Calculated properties

| crystal | symmetry | system | method | remark | highest zone-center phonon [cm-1] |
|---|---|---|---|---|---|
| SrCaPt$_{3}$Zn intermetallic | R3m | - | r²SCAN | without LO-TO splitting | 218 |
| titanium iridium silicide (TiIrSi$_{2}$) | Pmc2$_{1}$ | - | GGA-PBEsol | without LO-TO splitting | 476 |
| Ni$_{7}$Al intermetallic | I4/mmm | +0.75% biaxial strain in the (100) plane | r²SCAN | without LO-TO splitting | 341 |
| TiZrV2N4 | P3m1 | - | GGA-PBEsol | without LO-TO splitting | 692 |